At the PBE+D3(BJ) level, a neutral F interstitial in 1T-TiSe2 (P-3m1) (27-atom cell, from the pure elements) shows a defect formation energy of -0.9 eV.